Calculations on the pre-reaction complex of the gas-phase protolysis W(CH3)5(NH2) + NH3 → W(CH3)4(NH2)2 + CH4 (singlet) with PBE0-D3(BJ)//ωB97X-D3(BJ) (remark: not checked against measurements) yield a ΔH(298 K) relative to separated reactants of -31.6 kJ/mol. Calculations on the complex of Ti(CH3)F3 with Ga(CH3)2F formed when TiF4 and Ga(CH3)3 exchange ligands in the gas phase (singlet) with PW6B95-D3(BJ)//ωB97X-D3(BJ) (remark: not checked against measurements) yield a ΔH(298 K) relative to separated reactants of -54.1 kJ/mol. Calculations on the reactant complex of the gas-phase abstraction Ni(dmap)2 + CH3 → Ni(CH3N(CH3)CH2CH(CH2)O)(dmap) + CH4 (doublet; dmap: 1-dimethylamino-2-propoxide) with PW6B95-D3(BJ)//ωB97X-D3(BJ) (remark: not checked against measurements) yield a ΔH(298 K) relative to separated reactants of -12.0 kJ/mol. Calculations on the reactant complex of the gas-phase ligand exchange NbCp(CO)4 + Al(CH3)3 → Nb(CH3)(CO)4 + Al(CH3)2Cp (singlet) with PBE0-D3(BJ)//ωB97X-D3(BJ) (remark: not checked against measurements) yield a ΔH(298 K) relative to separated reactants of -22.3 kJ/mol. Calculations on the initial complex of RuHF4 with AlH3 on the gas-phase ligand-exchange pathway to RuH2F3 + AlH2F (quartet) with ωB97M-V//ωB97X-D3(BJ) (ωB97X-V for some structures) (remark: not checked against measurements) yield a ΔH(298 K) relative to separated reactants of -180.2 kJ/mol. Calculations on the reactant complex of the gas-phase abstraction Ti(N(CH3)2)3Cp + OH → Ti(CH3NCH2)(N(CH3)2)2Cp + H2O (doublet) with ωB97M-V//ωB97X-D3(BJ) (remark: not checked against measurements) yield a ΔH(298 K) relative to separated reactants of -155.0 kJ/mol. Calculations on the product complex of the gas-phase protolysis TaHF4 + H2 → TaH2F3 + HF (singlet) with PBE0-D3(BJ)//ωB97X-D3(BJ) (remark: not checked against measurements) yield a ΔH(298 K) relative to separated reactants of 142.9 kJ/mol. With PW6B95-D3(BJ)//ωB97X-D3(BJ), we obtain for the reactant complex of the gas-phase ligand exchange Ru(EtCp)(dmpd) + AlCl3 → Ru(EtCp)Cl + Al(dmpd)Cl2 (singlet; dmpd: 2,4-dimethylpentadienyl) (remark: not checked against measurements) a ΔH(298 K) relative to separated reactants of -141.0 kJ/mol. Calculations on the reactant complex of the gas-phase oxidative addition Rh(acac) + H2S → RhH(acac)(SH) (triplet; acac: acetylacetonate) with r²SCAN-D4//ωB97X-D3(BJ) (remark: not checked against measurements; a ground state's spin is unsure) yield a ΔH(298 K) relative to separated reactants of -125.2 kJ/mol. With PW6B95-D3(BJ)//ωB97X-D3(BJ), we obtain for the complex of Si(CH3)2(OCH3)2 with Al(CH3O)(CH3)2 formed when Si(CH3)(OCH3)3 and Al(CH3)3 exchange ligands in the gas phase (singlet) (remark: not checked against measurements) a ΔH(298 K) relative to separated reactants of -119.4 kJ/mol. Calculations on the product complex of the gas-phase ligand exchange Sc(Me-amd)Cp2 + SiH2Cl2 → ScCp2Cl + SiH2ClN(C(CH3)(NCH3))(CH3) (singlet; Me-amd: N,N'-dimethylacetamidinate) with PW6B95-D3(BJ)//ωB97X-D3(BJ) (remark: not checked against measurements) yield a ΔH(298 K) relative to separated reactants of -68.7 kJ/mol. With r²SCAN-D4//ωB97X-D3(BJ), we obtain for the pre-reaction complex of the gas-phase protolysis HfF4 + HN(CH3)2 → Hf(N(CH3)2)F3 + HF (singlet) (remark: not checked against measurements) a ΔH(298 K) relative to separated reactants of -115.4 kJ/mol. Calculations on the reactant complex of the gas-phase oxidative addition Rh(C2H4)2(acac) + PH3 → RhH(C2H4)2(acac)(PH2) (singlet; acac: acetylacetonate) with PW6B95-D3(BJ)//ωB97X-D3(BJ) (remark: not checked against measurements) yield a ΔH(298 K) relative to separated reactants of -32.8 kJ/mol. With PW6B95-D3(BJ)//ωB97X-D3(BJ), we obtain for the reactant complex of the gas-phase reaction Hf(CH3O)(MeCp)2(CH3) + Si(O)(OSiH3)2 → Hf(OSi(CH3)(OSiH3)2)(CH3O)(MeCp)2 (singlet; second reactant: a molecular model of a silanone, which is an Si=O; surface modeled: silica) (remark: not checked against measurements) a ΔH(298 K) relative to separated reactants of -106.7 kJ/mol. With ωB97M-V//ωB97X-D3(BJ), we obtain for the complex of TiHF3 with GeH3F formed when TiF4 and GeH4 exchange ligands in the gas phase (singlet) (remark: not checked against measurements) a ΔH(298 K) relative to separated reactants of 95.2 kJ/mol. With PBE0-D3(BJ)//ωB97X-D3(BJ), we obtain for an intermediate formed when RuHCl(CO)3 undergoes gas-phase ligand exchange with BH3 to yield RuH2(CO)3 and BH2Cl (singlet, with both the old and the new bonds) (remark: not checked against measurements) a ΔH(298 K) relative to separated reactants of -160.4 kJ/mol.